Within rMS-RPBEl, orthorhombic Pb2SnS3 [Pmmn] (-0.5% biaxial strain in the (001) plane) is found to have a mean atomic volume of 27 A^3/atom.